Q: What does PBEsol+DMFT at 600 K with a fixed double counting give for PdMn3 (space group P4/mmm)?
A: The percentage of magnetic-ion-derived states at the poorer edge of the DMFT gap Eg, reported as 0 if Eg is zero or set by a wide band is 0.00 % and the DMFT average long-lived local moment per Mn atom is 3.70 μ_B.